At the PBEsol+DMFT level, orthorhombic NiVO4 [No. 74] (+1.2% (001) biaxial strain) shows a max. long-lived d moment (PM state) of 0.924 μB, a largest instantaneous d-shell moment m_inst of 1.424 μB and a quasiparticle mass enhancement factor m*/m_b of 4.008.

According to HSE06, tetragonal Ba2Al2P2O [No. 139] has a DOS near E_F (about ±0.2 eV) of 0.255 states/eV per atom.

At the PET-MAD-S 1.6 (machine-learned potential) level, BiNbO4 [Cmcm] shows a bulk modulus B_0 of 56 GPa.

According to HSE06, Sn3Ge7 [I-4m2] has a computed band gap of 0.00 eV.